First-principles data

Compound	Space group	System	Theory	Result
cubic K2Sn2O3	-	temperature: 300	Boltzmann equation in r2SCAN+rVV10	orientation-averaged phonon thermal conductivity at room temperature from r²SCAN Boltzmann transport calculations 1.56 W/m-K; lattice contribution to the thermal conductivity along the least conducting axis at room temperature, calculated by solving the BTE with the r²SCAN functional 1.56 W/m-K; lattice thermal conductivity anisotropy ratio κ_max/κ_min at room temperature (BTE, r2SCAN) 1.00
Cs2Zn10P3Br13	Cm	temperature: 300	Boltzmann equation in r2SCAN+rVV10	orientation-averaged phonon thermal conductivity at room temperature from r²SCAN Boltzmann transport calculations 0.30 W/m-K; lattice contribution to the thermal conductivity along the least conducting axis at room temperature, calculated by solving the BTE with the r²SCAN functional 0.27 W/m-K; lattice thermal conductivity anisotropy ratio κ_max/κ_min at room temperature (BTE, r2SCAN) 1.21; mean fractional phonon linewidth ⟨Γ/ω⟩ at room temperature from vdW-corrected r²SCAN 6.6 %; relative coherence contribution to the lattice thermal conductivity at room temperature (dispersion-corrected r2SCAN) 57 %